| Crystal | Symmetry | Theory | Average volume per atom [A^3/atom] |
|---|---|---|---|
| Y2Co2Ga | No. 65 | r²SCAN | 20 |
| Rb2KYCl6 | No. 14 | r2SCAN+rVV10 | 32 |
| Hg2TaV2S6 | No. 2 | r2SCAN+rVV10 | 23 |
| Sr2CuPtO6 | No. 148 | r²SCAN | 12 |